Calculated properties

| Compound | Space group | System | Functional | Remark | Spin density integrated over the atom's Voronoi cell [electrons] |
|---|---|---|---|---|---|
| ferroelectric orthorhombic hafnium dioxide | - | lanthanum–hydrogen complex (La<sub>Hf</sub>–H<sub>i</sub>), charge -1, spin 1/2, about C1 symmetry, nucleus: Hf with 7 O at 2.00 to 2.29 Å and 1 H at 2.21 Å, 2.21 Å from the atom with the most spin | r2SCAN on HSE06 geometries | this charge is never the stable one; the electron may be partly the host's own | 0.044 |
| 4H-carborundum | #186 | defect pair of substitutional vanadium on the silicon site and a silicon monovacancy, 4H polytype, charge -1, spin 1, on the hexagonal site of Si and the quasi-cubic site of Si, about Cs symmetry, nucleus: Si with 4 C at 1.84 to 1.90 Å, 1.84 Å from the atom with the most spin, mean of 2 alike | r2SCAN on HSE06 geometries | - | 0.007 |